Simulation summary

r2SCAN+rVV10 gives Pd2CdPb (space group Fm-3m) a formation enthalpy of -0.33 eV/atom.
r²SCAN gives Sr7Tc8O24 (space group P-4m2) a formation enthalpy of -2.33 eV/atom.
r²SCAN gives ZnHfRuO6 (space group P6322) a formation enthalpy of -1.87 eV/atom.
r²SCAN gives YMo2N3 (space group P2/m) a formation enthalpy of -0.77 eV/atom.
r²SCAN predicts that Ca3Hf2O7 (space group Cmc2_1) has a formation enthalpy of -3.56 eV/atom.
r²SCAN gives ReFeNi2 (space group P4/mmm) a formation enthalpy of 0.16 eV/atom.
r2SCAN+D4 predicts that MoO2Br2 (space group Cc) (no spin) has a formation enthalpy of -1.43 eV/atom. As measured, MoO2Br2 (phase not stated) has a formation enthalpy of -150.4 kcal/mol (298 K).
r²SCAN predicts that Ca2CoO4 (space group Fddd) has a formation enthalpy of -2.31 eV/atom.